Simulation summary

Al(CH3CH(CH2)CH3)2Cl adsorbed on Al-terminated RuAl(100)
functional: rev-vdW-DF2
remark: this method missed its lab check on binding energies
harmonic Gibbs free energy of adsorption at 10 Pa and 200 °C: -0.57 eV
harmonic Gibbs free energy of adsorption at 10 Pa and 300 °C: -0.26 eV
harmonic Gibbs free energy of adsorption at 10 Pa and 400 °C: 0.04 eV

hexafluoroacetylacetone (enol) adsorbed on bare monoclinic HfO2(-111), coverage 0.76 per nm², reacted: split into C5HO2F6 (on Hf) and H (on O), 1 O-H bond opened
functional: RPBE-D3//r2SCAN+rVV10
remark: not checked against measurements; other products may be lower
energy of reactive adsorption from the gas phase, negative for exothermic adsorption: -2.03 eV

the gas-phase reaction Si(OMe)4 → SiH(OMe)3 + HCHO
functional: transition-state theory on CCSD(T)//PBE0-D3(BJ)
remark: not checked against measurements
log10 of the high-pressure-limit rate constant in s⁻¹ at 200 °C: -23.6
log10 of the high-pressure-limit rate constant in s⁻¹ at 300 °C: -17.1
log10 of the high-pressure-limit rate constant in s⁻¹ at 400 °C: -12.6

amorphous Si3N4 with 4.3 NH2 and 4.3 NH per nm², reaction N-H* + Ru(tmm)(CO)3 → N-Ru(CO)3(tmm·H)* (Ru(tmm)(CO)3 = tricarbonyl(trimethylenemethane)ruthenium) at a full inhibitor layer of dichlorodimethylsilane (bound by SiMe2Cl2 + H* → SiC2H6Cl* + HCl; 2.6 per nm²), 1.16 nm² cell
functional: rev-vdW-DF2//r2SCAN+rVV10
remark: not checked against measurements; from a constrained structure, not a true saddle; its edge-sharing tetrahedra may be unusually reactive; one patch of a glass that a learned potential made; the slab has a lower form
transition-state energy relative to the separated reactants: 2.24 eV
reaction barrier from the adsorbed state: 2.73 eV
shift of the transition-state energy by the inhibitor, inhibited less uninhibited surface, each at its best site: 1.85 eV

abstraction reaction MoO₂F₂ + H → MoO₂F + HF in the gas phase
functional: ωB97X-D3(BJ)
Hirshfeld charge of Mo in the first product: 0.95 e
new H–F bond length in the second product: 0.93 angstrom
Mayer's bond order for the new hydrogen-fluorine bond in the second-listed product: 0.97

p(2×1)-O/Mo(110) (0.5 ML, threefold hollow), C atom (bonded to 2 F and C, and to Mo of the surface; one of 2 alike) of intact adsorbed hexafluorobutadiene, adsorbed at a surface density of 0.89 × 10¹⁴ per cm²
functional: r2SCAN ΔSCF on r2SCAN+rVV10 geometries
remark: its lab check passed, but had no case like this; a bond of the surface opens
BE(C 1s) relative to the Fermi edge with single-line experimental calibration: 287.66 eV

the gas-phase dissociation Y(MeCp)2 → Y(MeCp) + MeCp
functional: r2SCAN-D4//ωB97X-D3(BJ)
remark: not checked against measurements; a ground state's spin is unsure
bond dissociation energy D_0: 4.33 eV

SiOCH model surface of methylated a-SiO₂ (2.8 Si-CH₃/nm², 1.4 OH/nm²), butylphosphonic acid adsorbed, simulation cell cross-section 1.45 nm²
functional: r2SCAN+rVV10
remark: one patch of a glass that a learned potential made; the slab may have a lower form
shortest adsorbate–surface O–H distance (O of the adsorbate, H of the surface): 1.67 angstrom
shortest adsorbate–surface H–O distance (H of the adsorbate, O of the surface): 1.85 angstrom
q_Bader of the adsorbed molecule: 0.00 e